r²SCAN predicts that Rb$_{2}$ZnSi$_{2}$O$_{6}$ (C222$_{1}$) has an effective mass of electrons of 0.44 m₀. r²SCAN predicts that Lu$_{2}$TiO$_{5}$ (Pnma) has an effective mass of electrons of 2.50 m₀. r²SCAN+rVV10 gives Cs4As3 (Cmcm) an effective mass of electrons of 3.90 m₀. r²SCAN predicts that AcAlH$_{6}$ (R-3m) has an effective mass of electrons of 0.32 m₀.